[r2SCAN+U] Fe₆ZnPbCa₈Si₁₆O₄₈ (C2, monoclinic): bulk modulus = 110 GPa
[r2SCAN+rVV10] In24MoAs7Te24 (Cm): bulk modulus = 33 GPa
[r²SCAN] Y3PtAl3Ge2 (P-62m): bulk modulus = 98 GPa
[r²SCAN] SnMg₆O₈ (Fm-3m, cubic): bulk modulus = 139 GPa
[r²SCAN] Pb₃Ca₉O₂ (P-3m1, trigonal): bulk modulus = 46 GPa
[r²SCAN] Zr₂PSe₂ (R-3m, rhombohedral): bulk modulus = 38 GPa
[r2SCAN+rVV10] AgLaTe₂ (P2/m, monoclinic): bulk modulus = 38 GPa
[r²SCAN] Zr₂CH (P3m1, trigonal): bulk modulus = 155 GPa
[r²SCAN] PtSr₃ (P6₃22, hexagonal): bulk modulus = 21 GPa
[r²SCAN] ReW₂Ti (F-43m, cubic): bulk modulus = 285 GPa
[r2SCAN+rVV10] α-potassium nitrate (Pnma, orthorhombic): bulk modulus = 23 GPa
[r2SCAN+rVV10] Ba2Nb5O9 (P4/mmm): bulk modulus = 200 GPa
[r2SCAN+rVV10] In₃Se₂ (R-3m, rhombohedral): bulk modulus = 41 GPa
[PBEsol] Zr₅YN₄ (C2/m, monoclinic): bulk modulus = 180 GPa
[r2SCAN+rVV10] C4H6O3 (P21/c): bulk modulus = 16 GPa
[r²SCAN] IrTiZr (Imma, orthorhombic): bulk modulus = 185 GPa